[GGA-PBEsol] Pd-Au compound Pd5Au7 (space group C2/m, monoclinic): electronic DOS in a window of about ±0.4 eV centered on the Fermi energy = 0.697 states/eV per atom
[PBEsol+DMFT] Rh-Pt-Zn compound RhPt2Zn (space group I4/mmm, tetragonal), (100) facet, 7.7 Å film: computed VBM–CBM gap = 0.00 eV
[N12] hafnium molybdenum oxide HfMoO4 (space group I41/amd, tetragonal), (110) facet, 3.5 Å film (remark: doubtful: it includes the strain energy of another functional's geometry): E_surf = 0.99 J m⁻²
[GGA-PBEsol] lanthanum rhodium palladium silicide LaRhPdSi2 (space group I-4m2, tetragonal): C33 = 212.1 GPa, C44 = 89.38 GPa, Poisson's ratio νH in the Hill approximation = 0.316, longitudinal sound velocity vl (polycrystalline) = 5.202 km s⁻¹, transverse acoustic velocity vT in polycrystalline form = 2.700 km s⁻¹, Debye characteristic temperature from elastic data = 347.5 K
[GGA-PBEsol] Cd-Ir-Al-Sn compound CdIrAlSn (space group Cmc21, orthorhombic): electronic DOS in a window of about ±0.4 eV centered on the Fermi energy = 0.334 states/eV per atom, ΔE_mix vs. Cmcm CdIrSn2 and Cmcm CdIrAl2 = -2.543 meV/atom
[r²SCAN] Sr-Ca-Bi compound SrCaBi6 (space group P4/mmm, tetragonal) (remark: doubtful): electronic DOS in a window of about ±0.4 eV centered on the Fermi energy = 0.528 states/eV per atom
[HSE06] Cu2PS4 (101) (space group I-42m, tetragonal), 13.8 Å film (remark: doubtful: it includes the strain energy of another functional's geometry): E_surf = 0.18 J m⁻²
[HISS] ScAuSnS2Se (space group Cmcm): computed max. energy gap near EF = 1.125 eV, computed highest occupied to lowest unoccupied eigenvalue gap = 1.125 eV
[LDA] zirconium nitride Zr4N3 (space group I4/mmm, tetragonal), neutral O_i defect, 35-atom cell: electronic DOS in a window of about ±0.4 eV centered on the Fermi energy = 0.433 states/eV per atom
[PET-MAD-S 1.6 (machine-learned potential)] 1T-titanium(IV) telluride (space group P-3m1, trigonal), Zr_Ti defect, 1 in 9 (remark: doubtful: it includes the strain energy of another functional's geometry): substitution energy E_sub = -0.59 eV
[r²SCAN] Ti2VC (space group P63/mmc), (11-20) surface, 4.4 Å film: E_surf = 2.36 J m⁻²
[optB88-vdW] Zr4S5SeTe2 (space group Pm, monoclinic), Br_S defect (site 5 of 5), 1 in 15: electronic DOS in a window of about ±0.4 eV centered on the Fermi energy = 0.299 states/eV per atom